DFT results

Compound  Symmetry  Theory  Remark  Enthalpy of mixing ΔH_mix from the R3̄m end members Ru₂Co₃ and Ru₂Ni₃ [meV/atom]
intermetallic Ru₂CoNi₂  #12  LDA (VWN)  doubtful: it includes the strain energy of another functional's geometry  9.785